Calculated properties

MS2 run on tetragonal TiO2 [P4_12_12], at a pressure of 4.5 GPa (remark: doubtful: it includes the strain energy of another functional's geometry) finished: enthalpy with the Fd-3m phase taken as zero = -196.3 meV/atom
DFT-PBE run on stishovite (SiO2) [P42/mnm], at 1.5 GPa (remark: doubtful) finished: enthalpy with the Fd-3m phase taken as zero = 98.73 meV/atom